When Hf2Si in I4/mcm (element: Hf) is calculated with r²SCAN, harmonic, the square root of the one-axis MSD of hafnium atoms at 298 K calculated with the r²SCAN functional is 0.057 Å.